Calculations on a sheet of InTaOBr4 (C2) (1 layer) with GGA-PBEsol yield a me* of 0.44 m_e.

Calculations on neutral antisite Zn on the Te sublattice (Zn_Te) in ordered ZnSe0.75Te0.25 (Amm2, #38) (vs. pure elements, 32 atoms/cell) with HSE (remark: doubtful: it includes the strain energy of another functional's geometry) yield a formation energy E_f of 4.16 eV.

Calculations on AsCuSe2 (Pnma, #62) with TASK yield an orientationally averaged effective hole mass (harmonic average) of 0.366 m_e.

With MACE-MPA-0 (machine-learned potential), we obtain for the (0 0 1) Ag4Se5Sn surface (I4/m, #87) (slab thickness = 8.2 Å) a surface energy of 0.26 J/m^2.

Calculations on a Cd substitutional on Cu (Cd_Cu) in CuGaMg2S4 (I-42m, #121) (1-in-5 replacement) with AM05 yield a theoretical max. energy gap near EF of 1.408 eV and a theoretical energy gap between occupied and unoccupied states of 0.000 eV.

With GGA-PBEsol, we obtain for the (1 1 0) MoNbV2 surface (P4/mmm, #123) (slab thickness = 6.5 Å) a theoretical bandgap energy of 0.00 eV.

Calculations on the (10-11) CoIr surface (P-3m1, #164) (slab thickness = 8.8 Å) with HSE yield a magnetization M of 1.23 μ_B/atom.

With HSE, we obtain for a neutral Pb vacancy (next to 3 S and 3 Te) in Pb2STe (P-1) (32-atom cell, from the pure elements) (remark: doubtful: it includes the strain energy of another functional's geometry) a formation energy E_f of 2.31 eV.

Calculations on Ag substituting for Pt (site 3 of 3) in IrPt3Si4 (Pm) (16.7% Ag) with MS-B86bl yield a density of electronic states g(E) within roughly 0.4 eV on either side of the Fermi level of 0.235 states/eV per atom.

With r²SCAN, we obtain for the (11-20) LaPSZn surface (R-3m, #166) (slab thickness = 4.3 Å) an E_vac − E_CBM of 2.76 eV.

With r²SCAN, we obtain for neutral antisite Sc on the Y sublattice (Sc_Y) (site 2 of 2) in ordered YSc1.5In0.5N3 (Pmm2, #25) (vs. pure elements, 24 atoms/cell) a formation energy E_f of -0.43 eV.

Calculations on PdPt5Yb2 (I4/mmm, #139) with PET-OMat-S (machine-learned potential) yield a formation enthalpy of -1.06 eV per atom.

Calculations on Hf5Si3 (P63/mcm) with GGA-PBEsol yield a density of electronic states g(E) within roughly 0.4 eV on either side of the Fermi level of 0.475 states/eV per atom.

With PET-MAD-S 1.6 (machine-learned potential), we obtain for a neutral Ti interstitial in TiWP2 (P-3m1) (36-atom cell, from the pure elements) a formation energy E_f of 3.45 eV.

Calculations on CoGaTi2 (P4/mmm, #123) with LDA (remark: doubtful: it includes the strain energy of another functional's geometry) yield a formation enthalpy of -0.45 eV per atom.

With rev-vdW-DF2, we obtain for C3MoTi2W (P1, #1) a density of electronic states g(E) within roughly 0.4 eV on either side of the Fermi level of 0.367 states/eV per atom.

With SOGGA, we obtain for the (0001) Co3Ta surface (P63/mmc, #194) (slab thickness = 8.2 Å) a vacuum work function of 4.93 eV.

With vdW-DF3-opt1, we obtain for HfNbSeSTe2 (P1) (remark: doubtful: the average over energy may be far from the value at the Fermi level itself, and can even change the other way) a density of electronic states g(E) within roughly 0.4 eV on either side of the Fermi level of 0.497 states/eV per atom.

Calculations on the (1 1 0) FeTi2 surface (I4/mmm, #139) (slab thickness = 8.3 Å) with r²SCAN yield a vacuum work function of 4.12 eV.

With WC, we obtain for ordered In0.5Ga0.5AlS3 (R3, #146) a theoretical bandgap energy of 1.51 eV.

With r2SCAN+rVV10, we obtain for a neutral In-on-Hf antisite (site 1 of 2) in CuInHf2O6 (R3) (40-atom cell) (remark: doubtful) a net spin magnetization integrated over the cell of 1 μ_B.

Calculations on HfMoNbO6V (R3, #146) with SevenNet-0 (machine-learned potential) yield a bulk modulus B of 136 GPa.

With HSE, we obtain for Al2CaSi2Y (C2/m, #12) an average volume per atom of 21.1 A^3/atom.

Calculations on neutral antisite Mn on the Sr sublattice (Mn_Sr) in CaMnO4Sr (I4mm, #107) (vs. pure elements, 28 atoms/cell) with r2SCAN+rVV10 yield a formation energy E_f of 3.79 eV.